Calculations on beta-Sn with LDA yield a N(E) within ~0.2 eV of EF of 0.494 states/eV per atom and an average vF of 12.58 10⁵ m/s.
Calculations on As4P3I3 in Cm with r²SCAN+D4 yield a N(E) within ~0.2 eV of EF of 0.319 states/eV per atom.
Calculations on a neutral platinum monovacancy (V_Pt) in Re₂RuPtSi₂ in Pmn2₁, orthorhombic (24-atom supercell) with PBEsol yield an average outward displacement of the defect's nearest neighbors of -0.276 Å and a largest displacement magnitude among host-lattice atoms of 0.343 Å.
With LDA, we obtain for ScAlMgO₄ in R3m, rhombohedral an electron effective mass of 0.43 m0.
Calculations on In substituting for Al (next to 1 Cu and 6 Pt) in Pt3CuAl4 in R3 (1 in 16) with PBEsol yield an a of 6.879 Å, a lattice constant c of 8.443 Å, an average bond length at the dopant site (7 nearest neighbors) of 2.713 Å and a relative change in volume per atom of 1.672 %.
With PBE, we obtain for ZrSnHf₂Si₄O₁₆ in Immm, orthorhombic a volumetric mass density of 6.198 g/cc, a mean nearest-neighbour (NN) spacing of 1.864 Å, an a of 6.402 Å, a unit-cell edge length b of 6.572 Å, a lattice constant c of 11.91 Å and a mean interatomic distance between tin and its 6 nearest neighbouring atoms of 2.074 Å.
Calculations on CoNi4Al5 in P4/mmm with PBEsol (remark: without LO-TO splitting) yield a highest-frequency Γ mode without LO–TO splitting of 373 cm-1.
Calculations on the (111) Au surface (14.2 Å thick film) with PBEsol yield a surface energy per unit area of 0.99 J/m². Experiment gives Au (Fm-3m) a mean surface energy of 1.4 J/m² (solid-vapor).
Calculations on Sc₂ZnPb in P4/mmm, tetragonal with LDA yield a N(E) within ~0.2 eV of EF of 0.646 states/eV per atom and an average vF of 3.112 10⁵ m/s.
Calculations on a neutral tellurium monovacancy (V_Te) (site 1 of 4) in BiSb₃Se₂Te₄ in P1, triclinic (30-atom supercell) with PBE+D3(BJ) yield an average outward displacement of the defect's nearest neighbors of -0.180 Å and a largest displacement magnitude among host-lattice atoms of 0.339 Å.
Calculations on the (0001) D019 Ti₃Ga surface (16.1 Å thick film) with LDA yield a vacuum work function of 4.25 eV.
Calculations on LiCuS in P4₂/mmc, tetragonal with PBEsol yield a frequency of the lowest Γ-point optical mode (negative values denote imaginary frequencies) of 61.01 cm-1.
Calculations on the (112̄0) TlAlPAs surface in P3m1, trigonal (8.2 Å thick film) with optB88-vdW yield an IP of 5.54 eV.
With PBEsol, we obtain for the (010) Ca₄CTeI₂ surface in C2/m, monoclinic (10.4 Å thick film) an IP of 2.47 eV.
With PBE+D3, we obtain for a free-standing 2D crystal of In₃AlGa₂S₆ (remark: doubtful: it includes the strain energy of another functional's geometry) an enthalpy of mixing from the two-dimensional end members InGaS₂ and InAlS₂ of the same structure type of -4.031 meV per atom.
With PBEsol, we obtain for Si₂GeO₆ in C222, orthorhombic an electron effective mass of 0.54 m0.
With PBE+D3, we obtain for the (110) zinc-blende SnC surface (d_slab = 5.3 Å, hydrogen termination) an IP of 4.69 eV.
Calculations on a neutral copper-on-zinc antisite (Cu_Zn) in NiCu₂Zn in P4/mmm, tetragonal (32-atom simulation cell, -1.6% equibiaxial strain parallel to (001)) with PBEsol yield a N(E) within ~0.4 eV of EF of 0.301 states/eV per atom.
With PBE, we obtain for ordered In₀.₂Ga₀.₄Al₀.₄As₀.₄P₀.₆ in Cm, monoclinic an electron effective mass of 0.09 m0.
With PBEsol, we obtain for an arsenic-for-sulfur substitution (As_S) (site 4 of 4) in ordered SnS₁.₂₅Te₀.₂₅Se₀.₅ in Cm, monoclinic (substituted fraction x = 1/10) a N(E) within ~0.4 eV of EF of 0.211 states/eV per atom.
Calculations on a gold-for-platinum substitution (Au_Pt) in Pt₂Si in I4/mmm, tetragonal (substituted fraction x = 1/16) with PW91 yield a N(E) within ~0.4 eV of EF of 0.256 states/eV per atom.
With LAK, we obtain for a bismuth-for-tantalum substitution (Bi_Ta) (3-fold site) in TaTiN₂ in P6̄, hexagonal (16.7% Bi-doped) a N(E) within ~0.4 eV of EF of 0.377 states/eV per atom.
Calculations on VNbO₄ in Imm2, orthorhombic with HSE06 yield a maximum local spin moment of 1.357 μB.
With PBE, we obtain for Al10Ga2C3 in C2 a volume of 19.6 Å3/atom.